| Crystal | Space group | Method | Mean Bader basin volume (Pd) [Å³] | Mean Bader basin volume (Cu) [Å³] | Mean Bader basin volume (Zn) [Å³] |
|---|---|---|---|---|---|
| intermetallic Pd5CuZn2 | No. 55 | DFT-r2SCAN | 15.9 | 10.9 | 11.0 |